Formula & Symmetry & System & Theory & Volume [Å³ per atom] \\
\hline
Cd3PbSe3Te & Pmm2 & +1.5% (010) biaxial strain & PBEsol & 32.5 \\